CdZn2S3 (Cc); HSE06; formation energy -0.90 eV/atom
HfCo3B (Pm-3m); BEEF-vdW; shear modulus (Hill average) 105.2 GPa; Young's modulus (Hill average) 271.1 GPa; elastic constant C11 420.5 GPa; elastic constant C12 109.8 GPa; elastic constant C44 80.70 GPa; Poisson's ratio (Hill average) 0.288
InSbS2 (P4/mmm, No. 123); PBEsol; bulk modulus 67 GPa
MgIn2 (P-62m); r²SCAN; lattice constant a 5.712 Å; lattice constant c 5.178 Å; density 5.765 g/cm³; mean distance to the nearest neighbour 3.206 Å
KCuO (I4/mmm, No. 139), +3% (001) biaxial strain; DD-r2SCANH; calculated band gap 3.93 eV
Al2Ga3BP6 (Pmm2, No. 25); PBEsol; lowest optical phonon at the zone centre (negative if imaginary) 72.40 cm⁻¹
HfZrCo2Zn (Imm2, No. 44); HSE06; bulk modulus 157 GPa
GeTiO4 (Cc, No. 9); HSE06; calculated smallest direct gap 6.285 eV
PbMgSSe (C2/m, No. 12); r²SCAN; lowest optical phonon at the zone centre (negative if imaginary) 30.85 cm⁻¹
Cs2MoOBr5 (I4mm, No. 107), -3% (001) biaxial strain; HSE06; volume 35.0 Å³/atom
Hf2Zr2VMoNi2 (I4mm, No. 107); PBEsol+DMFT; calculated band gap 0.00 eV
Pt3CuAl2 (P3m1, No. 156); r²SCAN; formation energy -0.35 eV/atom